First-principles data

* Si-terminated bare CoSi2(111) surface (outermost trilayer Si-Co-Si), Br atom (in Br3Ti; bonded to Ti, and to Si of the surface; one of 2 alike) of reacted TiBr4 (split into Br3Ti (on Co and Si) and Br (on Co and Si)), coverage 0.91 per nm²: PBEsol ΔSCF on r2SCAN+rVV10 geometries (remark: not checked against measurements; other products may be lower) Br 3d5/2 BE shift (after adding the work function of the surface without adsorbates, reference: Br attached to Ti in TiBr4 vapor) -1.97 eV
* bare monoclinic HfO2(-111), Br atom (in Br3Si; bonded to Si, and to Hf of the surface; one of 2 alike) of reacted SiBr4 (split into Br3Si (on Hf and O) and Br (on Hf)), coverage 0.76 per nm²: HSE06 ΔSCF on r2SCAN+rVV10 geometries (remark: not checked against measurements; other products may be lower) ΔBE(Br 3d5/2) vs. Br bonded to Si in SiBr4(g) -0.62 eV
* bare (111)-oriented copper surface, Br atom (in BrGa; bonded to Ga) of reacted GaBr3 (split into BrGa (on Cu) and 2 × Br (on Cu)), coverage 1.14 per nm²: r2SCAN ΔSCF on r2SCAN+rVV10 geometries (remark: not checked against measurements; other products may be lower; a charge-transfer final state, so the main line may lie higher) Br 3d5/2 BE shift (after adding the work function of the surface without adsorbates, reference: Br attached to Ga in GaBr3 vapor) -2.62 eV, electronic relaxation part of the work-function-corrected bromine 3d5/2 XPS shift vs. Br attached to Ga in GaBr3 vapour (Φ of the adsorbate-free surface added) -2.18 eV
* a-Si3N4 carrying 4.3 F and 4.3 NH per square nanometre, Br atom (no bond to the surface; accepting 2 H bonds from N) of reacted HBr (split into Br (with no bond to the surface) and H (on N)), coverage 0.86 per nm²: HSE06 ΔSCF on r2SCAN+rVV10 geometries (remark: not checked against measurements; one small patch, and a learned potential made the glass; the surface is metastable, as it has a lower form; other products may be lower) ΔBE(Br 3d5/2) vs. Br bonded to H in HBr(g) -5.42 eV
* amorphous SiO2 with a surface OH density of 4.1 nm⁻², Br atom (in a molecule with no bond to the surface; bonded to Ti; one of 4 alike) of intact adsorbed TiBr4, coverage 0.69 per nm²: HSE06 ΔSCF on r2SCAN+rVV10 geometries (remark: not checked against measurements; one small patch, and a learned potential made the glass; the surface is metastable, as it has a lower form) ΔBE(Br 3d5/2) vs. Br bonded to Ti in TiBr4(g) -0.75 eV
* pristine TiN(100), Br atom (bonded to Ti, and to Ti of the surface; one of 4 alike) of intact adsorbed TiBr4, coverage 0.86 per nm²: r2SCAN ΔSCF on r2SCAN+rVV10 geometries (remark: not checked against measurements) Br 3d5/2 BE shift (after adding the work function of the surface without adsorbates, reference: Br attached to Ti in TiBr4 vapor) -3.88 eV, Br 3d5/2 BE shift, initial-state part (adsorbate-free surface WF added, reference: Br bonded to Ti in gas-phase TiBr4) -1.94 eV, electronic relaxation part of the work-function-corrected bromine 3d5/2 XPS shift vs. Br attached to Ti in TiBr4 vapour (Φ of the adsorbate-free surface added) -1.94 eV